Calculated properties

Calculations on Ag3BiS2Te2 (C2) with PET-OMat-S (machine-learned potential) yield a formation enthalpy of -0.04 eV/atom.